P-6m2 MoP(10-11) on I41md NbAs(103) | r2SCAN+rVV10 | W_sep 2.57 J m⁻² | minimum distance across the interface d_min 2.48 angstrom | ΔΦ (MoP relative to NbAs) -0.29 eV
SnSe(010) (Cmcm) on top of cubic CdS(100) | r2SCAN+rVV10 | W_sep 0.50 J m⁻² | minimum distance across the interface d_min 2.85 angstrom | dipole potential step across the interface -0.50 eV
Sc2C(0001) on top of rhombohedral GeTe(11-20) | r2SCAN+rVV10 (remark: this method failed a lab check: work of separation) | W_sep 2.33 J m⁻²
monoclinic MoO2(100) on top of V2GaC(0001) | r2SCAN+rVV10 | W_sep 3.56 J m⁻² | minimum distance across the interface d_min 2.08 angstrom | ΔΦ (MoO2 relative to V2GaC) -0.48 eV
cubic CdSe(110) on top of InGaSb2(112) [zincblende (110)], coincidence cell 2 | r2SCAN+rVV10 | W_sep 1.02 J m⁻² | closest atomic contact across the interface 2.51 angstrom | potential energy step across the interfacial dipole layer 0.26 eV
Pt6Si5(001) on top of Nb2AlC(0001) | r2SCAN+rVV10 | W_sep 4.85 J m⁻² | minimum distance across the interface d_min 2.46 angstrom | ΔΦ (Pt6Si5 relative to Nb2AlC) 0.28 eV
Sr3BiN(100) on top of HfO2(010) (Pbca) | r2SCAN+rVV10 | W_sep 1.74 J m⁻² | minimum distance across the interface d_min 1.94 angstrom
Ge2Sb2Te5(0001) on top of Na3As(0001) | r2SCAN+rVV10 | W_sep 0.47 J m⁻² | minimum distance across the interface d_min 3.17 angstrom | dipole potential step across the interface 1.83 eV
hexagonal C(0001) on top of In2Si2O7(110) | r2SCAN+rVV10 (remark: this method failed a lab check: work of separation) | W_sep 0.33 J m⁻²
WSi2(001) on top of LiCl(100) | r2SCAN+rVV10 (remark: this method failed a lab check: work of separation) | W_sep 0.31 J m⁻²
Nb(110) on Zr-ended SrZrO3(101) (orthorhombic perovskite structure) | r2SCAN+rVV10 (remark: this method failed a lab check: a work of adhesion's change between two substrates) | W_sep 1.80 J m⁻² | adhesion energy Wad (capped at twice the metal's surface energy) 1.80 J m⁻² | angle of contact 106 deg
GeAsSe(001) on top of Na2Se(110) | r2SCAN+rVV10 | W_sep 0.25 J m⁻² | minimum distance across the interface d_min 3.00 angstrom | dipole potential step across the interface 0.36 eV